Computed values

With AM05, we obtain for Ga2Mg5Bi [I4/mmm] (remark: doubtful: it includes the strain energy of another functional's geometry) a mixing energy relative to GaBi₃ and GaMg₃ in the Pm3̄m structure of -48.18 meV atom⁻¹.